First-principles data

Crystal	Symmetry	System	Theory	Remark	Result
alpha-Al2O3	R-3c	P_O, charge 0, spin 1/2, about C2 symmetry, nucleus: Al with 5 O at 1.78 to 2.12 Å and 1 P at 2.12 Å, 2.12 Å from the atom with the most spin, mean of 2 alike	PBEsol on HSE06 geometries	-	quadrupole coupling eQVzz/h of ²⁷Al -17.3 MHz; net spin on the atom (in its Voronoi cell) 0.006 electrons
wurtzite AlN	-	O_i, charge -1, spin 1/2, about Cs symmetry, nucleus: Al with 4 N at 1.77 to 1.91 Å, 1.77 Å from the atom with the most spin	PBEsol on HSE06 geometries	this charge is never the stable one; the sign means little, as η is near 1	quadrupole coupling eQVzz/h of ²⁷Al 8.52 MHz